{"compound": "unsupported (001) nanosheet comprising 6 cationic layers of orthorhombic Pca21-ZrO2", "system": "polar axis [001], coverage of 2 H2O per 27 Å² on each face, with 1 H⁺ per 27 Å² shifted from the positive face to the negative face", "method": "r2SCAN+rVV10", "remark": "not checked against measurements", "mean bond length of O bound to 2 cations (at the polarization's positive face) [Å]": 2.03, "mean Bader charge of O bound to 2 cations (at the polarization's positive face) [e]": -1.30, "mean bond length of OH bound to 2 cations (at the polarization's positive face) [Å]": 2.18, "mean Bader charge of OH bound to 2 cations (at the polarization's positive face) [e]": -0.69}
{"compound": "unsupported (101) nanosheet comprising 6 cationic layers of orthorhombic Pca21-HfO2", "system": "bulk P ∥ c, clean slab", "method": "r2SCAN+rVV10", "remark": "not checked against measurements; it may have no barrier to the lower form; only metastable", "mean bond length of O bound to 2 cations (at the polarization's positive face) [Å]": 2.03, "mean Bader charge of O bound to 2 cations (at the polarization's positive face) [e]": -1.32, "mean bond length of O bound to 3 cations (at the polarization's positive face) [Å]": 2.16, "mean Bader charge of O bound to 3 cations (at the polarization's positive face) [e]": -1.31}